crystalline Mo on amorphous Al2O3 with 2 O/nm² between them by r2SCAN (remark: a learned potential made the glass) -> work function Φ of the detached electrode 4.807 eV, ideal work of separation with unrelaxed surfaces 1.778 J/m^2
interface between crystalline TaN and a-Al2O3, with 4.5 O/nm² at the interface by r2SCAN (remark: a learned potential made the glass) -> work function Φ of the detached electrode 6.131 eV
interface between Ru3Ti and a-HfO2 by r2SCAN (remark: a learned potential made the glass) -> work function Φ of the detached electrode 4.013 eV, ideal work of separation with unrelaxed surfaces 2.722 J/m^2
interface between W3Hf and a-Al2O3 by r2SCAN (remark: a learned potential made the glass) -> work function Φ of the detached electrode 3.643 eV, ideal work of separation with unrelaxed surfaces 2.764 J/m^2
crystalline Cr3Pt on amorphous HfO2 by r2SCAN (remark: a learned potential made the glass) -> work function Φ of the detached electrode 4.587 eV, ideal work of separation with unrelaxed surfaces 2.790 J/m^2
crystalline HfTaC2 on amorphous HfSiO4 by r2SCAN (remark: a learned potential made the glass) -> work function Φ of the detached electrode 3.233 eV, ideal work of separation with unrelaxed surfaces 1.442 J/m^2
Tc3Ir on amorphous Al2O3 by r2SCAN (remark: a learned potential made the glass) -> work function Φ of the detached electrode 4.305 eV, ideal work of separation with unrelaxed surfaces 2.057 J/m^2
interface between crystalline MoTc and a-Al2O3, with 2 O/nm² at the interface by r2SCAN (remark: a learned potential made the glass) -> work function Φ of the detached electrode 4.942 eV, ideal work of separation with unrelaxed surfaces 2.474 J/m^2
interface between largely disordered Sr and a-HfO2, with 7 O/nm² at the interface by r2SCAN (remark: a learned potential made the glass) -> work function Φ of the detached electrode 2.981 eV
interface between crystalline Zr3Pb and a-ZrO2 by r2SCAN (remark: a learned potential made the glass) -> work function Φ of the detached electrode 3.545 eV, ideal work of separation with unrelaxed surfaces 3.973 J/m^2
interface between crystalline Tc3Nb and a-HfO2, with 2 O/nm² at the interface by r2SCAN (remark: a learned potential made the glass) -> work function Φ of the detached electrode 4.762 eV, ideal work of separation with unrelaxed surfaces 2.971 J/m^2
interface between largely disordered AlCd and a-ZrO2 by r2SCAN (remark: a learned potential made the glass) -> work function Φ of the detached electrode 4.089 eV, ideal work of separation with unrelaxed surfaces 1.628 J/m^2
crystalline Zr3VN4 on amorphous Al2O3 by r2SCAN (remark: a learned potential made the glass) -> work function Φ of the detached electrode 2.379 eV, ideal work of separation with unrelaxed surfaces 1.688 J/m^2
crystalline MoTiN2 on amorphous Al2O3 by r2SCAN (remark: a learned potential made the glass) -> work function Φ of the detached electrode 3.173 eV, ideal work of separation with unrelaxed surfaces 1.366 J/m^2
interface between Al3Pt and a-ZrO2 by r2SCAN (remark: a learned potential made the glass) -> work function Φ of the detached electrode 4.193 eV, ideal work of separation with unrelaxed surfaces 2.139 J/m^2
interface between crystalline Mo3ZrC4 and a-ZrO2, with 7 O/nm² at the interface by r2SCAN (remark: a learned potential made the glass) -> work function Φ of the detached electrode 5.350 eV
interface between crystalline AlHf and a-Al2O3 by r2SCAN (remark: a learned potential made the glass) -> work function Φ of the detached electrode 3.788 eV, ideal work of separation with unrelaxed surfaces 2.808 J/m^2
interface between crystalline Nb and a-ZrO2, with 7 O/nm² at the interface by r2SCAN (remark: a learned potential made the glass) -> work function Φ of the detached electrode 5.100 eV, ideal work of separation with unrelaxed surfaces 2.864 J/m^2
interface between crystalline W3TiN4 and a-HfO2, with 4.5 O/nm² at the interface by r2SCAN (remark: a learned potential made the glass) -> work function Φ of the detached electrode 5.916 eV
interface between crystalline Pt3Ir and a-Al2O3, with 7 O/nm² at the interface by r2SCAN (remark: a learned potential made the glass) -> work function Φ of the detached electrode 6.513 eV, ideal work of separation with unrelaxed surfaces 1.457 J/m^2
interface between crystalline NbTi and a-HfO2, with 2 O/nm² at the interface by r2SCAN (remark: a learned potential made the glass) -> work function Φ of the detached electrode 4.233 eV, ideal work of separation with unrelaxed surfaces 3.393 J/m^2
interface between Cd3Ni and a-Al2O3 by r2SCAN (remark: a learned potential made the glass) -> work function Φ of the detached electrode 3.855 eV, ideal work of separation with unrelaxed surfaces 0.588 J/m^2
interface between largely disordered Ba and a-HfO2, with 4.5 O/nm² at the interface by r2SCAN (remark: a learned potential made the glass) -> work function Φ of the detached electrode 2.612 eV
Bi3Fe on amorphous Al2O3 by r2SCAN (remark: a learned potential made the glass) -> work function Φ of the detached electrode 4.052 eV, ideal work of separation with unrelaxed surfaces 0.161 J/m^2
interface between crystalline RuTa and a-HfO2 by r2SCAN (remark: a learned potential made the glass) -> work function Φ of the detached electrode 4.320 eV, ideal work of separation with unrelaxed surfaces 3.400 J/m^2
interface between Sc3In and a-HfO2 by r2SCAN (remark: a learned potential made the glass) -> work function Φ of the detached electrode 3.193 eV, ideal work of separation with unrelaxed surfaces 3.866 J/m^2
interface between crystalline Ti3ZrC4 and a-ZrO2, with 4.5 O/nm² at the interface by r2SCAN (remark: a learned potential made the glass) -> work function Φ of the detached electrode 4.810 eV
interface between Pt3Sc and a-HfO2 by r2SCAN (remark: a learned potential made the glass) -> work function Φ of the detached electrode 3.814 eV, ideal work of separation with unrelaxed surfaces 2.391 J/m^2
interface between crystalline ZrAlN2 and a-ZrO2, with 4.5 O/nm² at the interface by r2SCAN (remark: a learned potential made the glass) -> work function Φ of the detached electrode 5.416 eV
interface between largely disordered NiTa and a-HfO2, with 2 O/nm² at the interface by r2SCAN (remark: a learned potential made the glass) -> work function Φ of the detached electrode 4.247 eV, ideal work of separation with unrelaxed surfaces 3.265 J/m^2
interface between PtW and a-HfO2 by r2SCAN (remark: a learned potential made the glass) -> work function Φ of the detached electrode 4.687 eV, ideal work of separation with unrelaxed surfaces 2.374 J/m^2
interface between OsW and a-ZrO2 by r2SCAN (remark: a learned potential made the glass) -> work function Φ of the detached electrode 4.560 eV, ideal work of separation with unrelaxed surfaces 2.840 J/m^2